Simulation summary

According to a mean-field microkinetic model on r2SCAN+rVV10//rev-vdW-DF2 (worse than guessing on published processes), thermal ALD of Ni on Ni(111) from Ni(CH2CHCH2)2, then N2O (doses: 10 Pa for 2 s then 100 Pa for 10 s, with 5 s purges) (remark: this model missed its lab check; the model has no sink for the precursor's carbon, so any that stays limits growth; unlimited, CVD-like growth from an endless supply of gas, with solid C favoured) has a net per-cycle Ni growth at 400 °C of 5.3 atoms/nm².

According to a mean-field microkinetic model on rev-vdW-DF2 (worse than guessing on published processes), thermal ALD of NiSi on Ni/Si-terminated NiSi(111) with the dosing sequence Ni(C2H5C5H4)2 → SiH₄ → H₂ (doses: 10 Pa for 2 s then 100 Pa for 10 s then 100 Pa for 10 s, with 5 s purges) (remark: this model missed its lab check; growth from the precursor alone may be false; the model has no sink for the precursor's carbon, so any that stays limits growth; self-limited growth) has a net per-cycle Ni growth at 100 °C of 0.32 atoms/nm² and a net per-cycle Si growth at 100 °C of 0.34 atoms/nm².